Simulation summary

Compound & Space group & System & Method & Result & measured \\
\hline
Cu2InGaO4 & P-3m1 & - & LDA & Voigt–Reuss–Hill shear modulus 45.06 GPa; Hill Young's modulus EH 123.3 GPa; c11 199.8 GPa; c12 92.10 GPa; c13 122.8 GPa & - \\
MgFeTi4O8 & F-43m & - & MACE-MPA-0 (machine-learned potential) & Voigt–Reuss–Hill shear modulus 35.97 GPa; Hill Young's modulus EH 101.3 GPa; c11 211.6 GPa; c12 169.6 GPa; c44 51.56 GPa; Voigt-Reuss-Hill Poisson ratio ν_VRH 0.408 & - \\
trigonal lithium cobalt chromium fluoride (LiCoCrF₆) & P3̄1c, #163 & - & r2SCAN & net magnetic moment μ 0.33 μB/atom & - \\
GeSb2Te4 & I-4m2 & - & LDA & formation enthalpy 0.00 eV/atom & GeSb2Te4 (layered tetradymite-like, R-3m): formation enthalpy -79.14 kJ/mol (298 K, silver-saturated, extrapolated from 455-505 K, EMF of galvanic cells) \\
orthorhombic tin lead germanide (SnPbGe₂) & Pmn2₁, #31 & ε_biax = -3% in the (001) plane & PBEsol & mean atomic volume 29.3 Å3/atom & - \\
CrOBr & - & ultrathin sheet & HSE06 & net magnetic moment μ 1.00 μB/atom & - \\
cubic tungsten nitride (WN₂) & Fd3̄m, #227 & ε_[001] = +3%, uniaxial & PBEsol & computed bandgap 0.63 eV & - \\
cubic Mo & Im3̄m, #229 & ε_biax = -0.75% in the (001) plane & PBE & N(E) within ~0.2 eV of EF 0.623 states/eV per atom; ⟨vF⟩ 7.931 10⁵ m/s; total energy per atom referenced to zero strain 3.295 meV per atom; ⟨σ∥⟩ (tension positive) -4.149 GPa & - \\